Calculated properties

DFT-HSE06 gives wurtzite ZnO co-doped with Na (8.33% of cation sites) and B (8.33% of cation sites) (zero stress, one Zn40Na4B4O48 special quasirandom structure (SQS), single-domain) (remark: not checked against measurements) a stiffness coefficient C11 of 170 GPa, a stiffness coefficient C12 of 93 GPa, a stiffness coefficient C13 of 86 GPa, a stiffness coefficient C33 of 175 GPa and a stiffness coefficient C44 of 40 GPa.
r²SCAN+rVV10 predicts that the polar Pca2₁ phase of HfO2 with 3.12 cat.% La and H on 1.56% of anion sites (zero stress, single Hf31LaO63H SQS, single domain, axis 1 ∥ long axis, axis 3 ∥ P (fluorite reference)) (remark: not checked against measurements) has a stiffness coefficient C11 of 393 GPa, a stiffness coefficient C22 of 405 GPa, a stiffness coefficient C33 of 393 GPa, a stiffness coefficient C23 of 133 GPa, a stiffness coefficient C13 of 116 GPa and a stiffness coefficient C12 of 154 GPa.
DFT-HSE06 predicts that polar orthorhombic (Pca21) Hf0.5Zr0.5O2 with Pr on 6.25% of the cation sites and compensating vacancies on 1.56% of the O sites (stress-free, one quasi-random Hf15Zr15Pr2O63 cell, single domain, axis 1 the long one and 3 along the polarization as counted from fluorite) (remark: not checked against measurements) has a stiffness coefficient C11 of 333 GPa, a stiffness coefficient C22 of 380 GPa, a stiffness coefficient C33 of 379 GPa, a stiffness coefficient C23 of 124 GPa, a stiffness coefficient C13 of 99 GPa and a stiffness coefficient C12 of 129 GPa.
r²SCAN+rVV10 gives wz-Zn0.67Mg0.33O with Si and compensating vacancies on 4.17% and 4.17% of the cation lattice sites, respectively (zero stress, one Zn28Mg16Si2O48 special quasirandom structure (SQS), single-domain) (remark: not checked against measurements) a stiffness coefficient C11 of 187 GPa, a stiffness coefficient C12 of 109 GPa, a stiffness coefficient C13 of 92 GPa, a stiffness coefficient C33 of 160 GPa and a stiffness coefficient C44 of 41 GPa.